* orthorhombic Li$_{4}$CuNBr$_{2}$ (Immm, no. 71): HSE06 computed largest E$_{g}$ near the Fermi energy 2.465 eV, computed E$_{LUMO}$ − E$_{HOMO}$ 2.465 eV
* tetragonal Cu$_{2}$CdSiS$_{4}$ (I$\bar{4}$2m, no. 121): PET-MAD-S 1.6 (machine-learned potential) (remark: without LO-TO splitting) highest Γ-point phonon frequency 482 1/cm